According to SevenNet-l3i5 (machine-learned potential), cubic NbO$_2$ [Pa$\bar{3}$, No. 205] has a bulk modulus of 226 GPa. When NbO2 (tetragonal, I41/a) is measured, the bulk modulus is 235.8 GPa (298 K, adiabatic, Hill average from single-crystal constants, ultrasonic pulse).

At the DFT (LDA) level, rhombohedral Au$_5$Ag$_2$ [R$\bar{3}$m, No. 166] (+1.5% biaxial strain in the (0001) plane) shows a DOS near E$_F$ (about ±0.2 eV) of 0.294 states/eV per atom.

At the revPBE+D3 level, monoclinic Mg$_3$Cd$_4$HgSe$_8$ [Pm, No. 6] (remark: without LO-TO splitting) shows a highest-frequency Γ mode without LO–TO splitting of 317 cm^-1.

At the DFT-PBEsol level, tetragonal Ti$_3$C$_2$F [P$\bar{4}$m2, No. 115] (+2.25% shear strain between [100] and [001]) shows a DOS near E$_F$ (about ±0.2 eV) of 0.884 states/eV per atom, an E$_{strain}$ of 1.174 meV atom⁻¹ and a τ$_{shear}$ of 1.480 GPa.

At the DFT-PBE level, monoclinic SnSiO$_4$ [Cc, No. 9] shows a shortest Si–X distance (X in the first shell) of 1.624 Å and a maximum first-shell bond length around silicon of 1.642 Å.

At the CHGNet 0.3.0 (machine-learned potential) level, monoclinic PtNiSi$_2$ [P2$_1$, No. 4] (+3% biaxial strain in the (001) plane, other dimensions held) shows an E$_{strain}$ of 18.52 meV atom⁻¹ and a mean biaxial stress (tension positive) of 6.556 GPa.

According to PET-OMat-S (machine-learned potential), ScGaAl2N4 [P4/mmm] has a V/N of 9.7 Å3/atom.

At the DFT-PBE level, monoclinic MnSbO$_3$ [C2/c, No. 15] (no spin) shows a V/N of 11.4 Å3/atom.